At the r2SCAN level, an ordered alloy with Sn on 1 of 16 Ru sites in Ru (P63/mmc) (neutral Ru15Sn cell of symmetry P-6m2, in tension along [0001], other stresses relaxed) (remark: run without spin, though a magnetic state lies lower at the highest stress) shows an interatomic distance for the most elongated Ru–Ru neighbor pair under 0% tensile strain of 2.647 Å, an interatomic distance for the most elongated Ru–Ru neighbor pair under 1% tensile strain of 2.662 Å, an interatomic distance for the most elongated Ru–Ru neighbor pair under 2.5% tensile strain of 2.685 Å, an interatomic distance for the most elongated Ru–Ru neighbor pair under 5% tensile strain of 2.726 Å, an interatomic distance for the most elongated Ru–Ru neighbor pair under 7.5% tensile strain of 2.779 Å and an interatomic distance for the most elongated Ru–Ru neighbor pair under 8.8% tensile strain of 2.828 Å.